Calculations on the reaction 1/3 [CuI]3(g) + 1/4 SiH4(g) → Cu(s) + 1/4 SiI4(g) + 1/2 H2(g) with optB88-vdW//rev-vdW-DF2 (remark: this method missed its lab check, putting depositions too far uphill) yield a ZPE-uncorrected reaction energy (electronic energies only) of -0.52 eV, a ΔG_rxn (200 °C, each gas at 1 bar) of -0.51 eV, a ΔG_rxn (300 °C, each gas at 1 bar) of -0.51 eV and a ΔG_rxn (400 °C, each gas at 1 bar) of -0.50 eV.
With r2SCAN+rVV10, we obtain for the reaction O-Ge(OEt)3* + H2O → O-Ge(OH)(OEt)2* + EtOH (co-reactant's ligand exchange; following O-H* + Ge(OEt)4 → O-Ge(OEt)3* + EtOH; the grafted Ge is bonded to one O of the surface) on α-cristobalite SiO₂(101) slab with 4.9 single Si–OH groups per square nanometer of surface (lateral cell size 1.63 nm²) (remark: not checked against measurements) an E(pre-reaction complex) − E(surface) − E(gas-phase reactant) of -0.77 eV, a reaction energy from separated reactants to separated products of 0.36 eV, a ΔE_rxn (separated reactants → separated products, best site found) of 0.14 eV, an energy change on going from infinitely separated reactants to surface-bound products, before any desorb of -0.54 eV and a desorption energy of the gas-phase product of 0.90 eV.
With r2SCAN+rVV10, we obtain for Cu substituting for Mo at the coincidence interface of tetragonal MoSi2(110) with two sheets of graphene (substituting on the most compressed Mo site, one solute atom per 0.71 nm², matched at 4:13 surface cells, rotated by 13.9°, graphene strained by 2.1% and 1.8%) (remark: not checked against measurements; an idealized interface, with no sites tried inside the graphene) a bulk-to-segregation-site energy difference for the solute, substitutional in bulk MoSi₂ as reference (negative = exothermic segregation) of -0.22 eV.
Calculations on a Zn atom (bonded to 4 O at 1.94 to 2.01 Å) (the higher in coupling of 2 such) in amorphous Ga-Zn oxide (Ga:Zn = 1:5) (defect-free, quenched sample 5) with r2SCAN with semicore states (remark: such values missed their lab check; a learned potential made the glass) yield a nuclear quadrupole coupling constant C_Q of ⁶⁷Zn of 17.0 MHz.
With r2SCAN on HSE06 geometries, we obtain for Au on Si's site next to interstitial Cr in diamond cubic Si (Fd-3m) (charge 0, spin 3/2, about C3v symmetry, nucleus: Si with 4 Si at 2.36 Å, 6.07 Å from the atom with the most spin, mean of 6 alike) (remark: may be spin-contaminated; sensitive to the k-mesh; the isotropic part lacks core polarization) an A_iso(²⁹Si) of 6.34 MHz and an anisotropic part b of the silicon-29 hyperfine interaction (where A∥ = a + 2b) of 0.97 MHz.
Calculations on C interstitial near the 4H-SiC(11-20)/nitrided SiO₂ interface (4H-SiC side of interface 2, 0.9 Å deep, C_1Si_2 in the +2 state, Si_4 in the -2 state) with HSE06 (remark: one site in one model; one charge is only metastable; the defect moves or rebonds away from this site; its depth differs with its charge; this method missed its lab check) yield a thermodynamic transition level ε(+2/+1) relative to the 4H-SiC valence band maximum of -0.28 eV, a +2/+1 transition level below the CBM of 4H-SiC of 3.42 eV, a +2/+1 trap level above the valence band edge of amorphous SiO₂ of 2.31 eV and an E_CBM(a-SiO₂) − ε(+2/+1) of 5.16 eV.
With rev-vdW-DF2, we obtain for the bond-breaking step Al(CH₃)I₂* → AlI₂* + CH₃* on η2-CuAl(001) (b < c < a) terminated in Al/Cu (remark: this method missed its lab check) a reaction barrier measured from the adsorbed reactant of 0.61 eV and an ETS − E(gas-phase reactant) of -1.67 eV.
With r2SCAN with half a core hole, we obtain for an O atom (neighbours Ga at 1.82 Å (which has 4 O), Ga at 1.89 Å (5 O), In at 2.25 Å (6 O)) in amorphous oxide with a metal composition of In:Ga:Zn = 3:1:1 (quenched, defect-free, sample ID 7, 1 eV broadening applied, energy calibrant: measured ZnO peak) (remark: not checked against measurements; a learned potential made the glass) an O K-edge absorption cross section at the 1st of 3 peaks of 1.06 Mb, a cross section at the 2nd of 3 maxima in the O K-edge NEXAFS of 0.89 Mb and a σ_abs at the 3rd of 3 O K-edge peaks of 0.98 Mb.
With r²SCAN, we obtain for C at the Au Σ11 (113) symmetric tilt GB with [1-10] tilt axis (fcc) (0.71 nm² per solute atom) (remark: not checked against measurements) an E_seg^FS (interstitial site in bulk Au → most stable site on either fracture surface, negative = bound) of -1.23 eV.
Calculations on the C_{Si}–Cᵢ pair in 4H-SiC (4H polytype, charge -1, spin 1/2, on the quasi-cubic site of Si, about Cs symmetry, nucleus: Si with 4 C at 1.88 Å, 2.72 Å from the atom with the most spin, mean of 2 alike) with HSE06 (remark: the isotropic part lacks core polarization) yield an A_iso(²⁹Si) of -64.7 MHz and an anisotropic part b of the silicon-29 hyperfine interaction (where A∥ = a + 2b) of -3.61 MHz.
Calculations on the N_{O}–Ti_{Hf} pair in polar orthorhombic HfO₂ (Pca2₁) (charge 0, spin 1/2, on the O site with 3 Hf at a mean 2.10 Å, about C1 symmetry, nucleus: O with 2 Hf at 2.04 to 2.14 Å and 1 Ti at 2.07 Å, 2.61 Å from the atom with the most spin) with HSE06 (remark: this charge is never the stable one; the electron may be partly the host's own) yield a ¹⁷O principal hyperfine coupling constant (smallest in magnitude) of -2.50 MHz, an oxygen-17 hyperfine interaction tensor eigenvalue with the middle absolute value of -2.84 MHz, a largest-magnitude principal value of the ¹⁷O hyperfine tensor of -21.3 MHz and a core-polarisation term of the isotropic ¹⁷O HFCC of 4.98 MHz.
With DD-RSH-CAM, we obtain for Pt_{Zn} in MgZnO₂ (Pmc2₁) (ordered alloy) (remark: spin-orbit coupling matters here, and is left out; less sure for a partly filled d or f shell; the host's gap may be too wide) a charge-state transition level (-1/0) referenced to the VBM of 4.44 eV, a charge-state transition level (-1/0) under the CBM of 1.29 eV, a charge-state transition level (-2/-1) referenced to the VBM of 5.13 eV and a charge-state transition level (-2/-1) under the CBM of 0.60 eV.
With PBEsol + Landauer transport, we obtain for F solute at the fcc Ir Σ3 (111)[1-10] STGB (coherent twin) (occupying Ir lattice sites, 5.21 solutes per nm²) (remark: the same calculation in r2SCAN missed its lab check on pure metals' clean boundaries; may not be converged) a ΔRA relative to the clean boundary of 0.611 fΩ m², a specific resistance of 0.707 fΩ m², a mean reflection coefficient for electrons of 57.5 % and a G/A (Landauer) of 0.8133 ×10¹⁵ S/m².
With HSE06 on r2SCAN geometries, we obtain for an O atom (bonded to 3 In; 3.38 Å from the defect) at an O vacancy (charge +2; the missing O was bonded to 2 In and 2 Zn; nearest metals Zn at 2.3 Å, In at 2.4 Å, In at 2.4 Å, Zn at 2.7 Å and In at 3.8 Å) in a-InZnO (In:Zn = 5:1) (remark: such values missed their lab check; a learned potential made the glass) an oxygen-17 quadrupolar coupling C_Q of 5.68 MHz.
Calculations on the reaction PH2* → PH* + H* (decomposition of an adsorbed fragment; the group's H moves to a surface Al atom that is two bonds from its site, and its P atom bonds to a surface As atom that is three or more bonds from its site) at two bonded surface atoms (Al-PH2 and As-H) on otherwise adsorbate-free AlAs(110) (lateral cell size 1.36 nm²) with RPBE//r2SCAN+rVV10 (remark: r2SCAN+rVV10 missed its lab check on barriers; a lower path may exist) yield an energy barrier of 1.69 eV and a ΔE‡_rev of 0.91 eV.
Calculations on the reaction cyclo[C(CH3)(SiI2)CHCHCHCH]* → (MeCp)* + SiI2* on Sc/Si-terminated ScSi(010) (axes c < a < b) with rev-vdW-DF2 (remark: this method missed its lab check; a pose with a barely broken bond is lower; the path may rise further; only an estimate, as no saddle converged; a reactant or product has no intact minimum; further bonds break past the saddle) yield a reaction barrier measured from the adsorbed reactant of 0.31 eV.
Calculations on Te_{Ge} in Ge (neutral, defect concentration 1 × 10²⁰ cm⁻³) with r2SCAN + T-matrix and Boltzmann transport (remark: this method missed its lab check; sensitive to a small gap between the defect's levels) yield a mode-averaged phonon scattering rate at 0.5 THz due solely to defect-induced mass disorder of 0.0065 ns⁻¹, a mode-averaged phonon scattering rate at 1 THz due solely to defect-induced mass disorder of 0.13 ns⁻¹, a mode-averaged phonon scattering rate at 1.5 THz due solely to defect-induced mass disorder of 1.2 ns⁻¹, a mode-averaged phonon scattering rate at 2 THz due solely to defect-induced mass disorder of 13 ns⁻¹, a mode-averaged phonon scattering rate at 3 THz due solely to defect-induced mass disorder of 10 ns⁻¹ and a mode-averaged phonon scattering rate at 4 THz due solely to defect-induced mass disorder of 3.6 ns⁻¹.
Calculations on an unsaturated bond on a Si atom bonded to three other Si atoms, close to the interface of Al₂O₃ on Si(001) (0.9 Å into the Si from interface 1, the upper (001) face of Si against Al2O3, total charge -1, reaction: Si-H + H in a bond of the channel → bare Si + H2) with HSE06 (remark: one path at one site in one model; the bonds that change differ from those named; this method missed its lab check) yield an energy of the initial state relative to the neutral dangling bond alone, H2 in the gas and an electron at the conduction edge of Si of -0.83 eV and an energy of the transition state relative to the neutral dangling bond alone, H2 in the gas and an electron at the conduction edge of Si of 1.23 eV.
With LDA on r2SCAN+rVV10 geometries, we obtain for an unsupported (001) nanosheet comprising 6 cationic layers of m-Hf₀.₅Zr₀.₅O₂ (P21/c) (Hf–Zr plane-alternated film, 2×1 periodicity, bare, 1 Ba_Hf and 1 V_O per cell of area 53 Å², dopants in the surface cation layer on the lower-vacuum-level side of the undoped film) (remark: not checked against measurements; includes a lasting rearrangement of the host) a Ba solution energy with rock-salt BaO as the Ba source and monoclinic HfO₂ as the sink of -2.140 eV per Ba and a vacuum-level step of the doped film minus that of the undoped film (each as the originally higher-level face minus the other) of 1.72 eV.
With r2SCAN on HSE06 geometries, we obtain for Mn_{Ga} in monoclinic Ga₂O₃ (charge -1, spin 5/2, on the Ga site with 6 O at a mean 2.00 Å, about Cs symmetry, nucleus: Ga with 4 O at 1.80 to 1.87 Å, 3.27 Å from the atom with the most spin, mean of 2 alike) a ⁶⁹Ga quadrupolar coupling constant CQ of -19.1 MHz and a N↑ − N↓ in the atom's Voronoi cell of 0.005 electrons.
With r²SCAN, we obtain for interstitial C at the coincidence interface of Si-terminated CoSi2(111) with N-terminated wurtzite AlN(000-1) (1.10 nm² of interface per solute atom, surface cell ratio 9:13, relative rotation 13.9°, residual AlN strain 0.7% / 0.7%) (remark: this method missed its lab check; an idealized interface, with no sites tried inside the AlN; it's nearly two separate defects in one place; on the faces it's nearly two separate defects; the conductor would break within itself first) a Rice-Wang embrittlement energy per solute atom, signed negative for embrittlers and positive for cohesion enhancers, solute ending up on the CoSi₂ fracture surface of 0.68 eV and a shift in the work of separation per unit interface area due to segregation, for cleavage leaving the solute on CoSi₂ of 0.10 J m-2.
With DD-RSH-CAM, we obtain for Pt_{Mg} in MgZn₇Se₈ (F-43m) (ordered alloy) a ZPL for capture of a valence-band hole (initial charge state -1) of 2.06 eV, a reorganization energy for hole capture by the q = -1 defect of 0.26 eV, a ⟨ħω⟩ (h⁺ capture, initial q = -1) of 23 meV, a HR factor S, lower limit (h⁺ capture, charge state -1) of 11.6, a classical barrier for nonradiative hole capture in charge state -1 of 3.05 eV and a luminescence peak if a centre of charge -1 captures a hole radiatively of 1.79 eV.
With r²SCAN, we obtain for the C_{O}–Ta_{Zr} pair in monoclinic ZrO₂ (P2₁/c) (charge -1, on the O site with 4 Zr at 2.15 to 2.27 Å, atom: O with 2 Zr at 2.03 to 2.05 Å and 1 Ta at 2.24 Å, 2.2 Å from the defect) a ground-state Bader charge of O of -1.29 e and a change in O Bader charge relative to the perfect crystal of 0.01 e.
Calculations on an O atom (bonded to 2 In and 1 Zn; 3.58 Å from the defect) at an O vacancy (charge 0; the missing O was bonded to 2 In, 1 Ga and 1 Zn; nearest metals In at 1.7 Å, Zn at 1.9 Å, Ga at 2.1 Å, In at 2.7 Å and Zn at 3.7 Å) in amorphous In-Ga-Zn oxide (In:Ga:Zn = 2:1:3) with r²SCAN (remark: not checked against measurements; a learned potential made the glass; with the core hole its sign may differ) yield an initial-state contribution to the O 1s binding energy shift from the average over O atoms in the defect-free film of 0.37 eV and an initial-state O 1s core-level shift (CLS) from the same atom's binding energy in the pristine structure of 0.12 eV.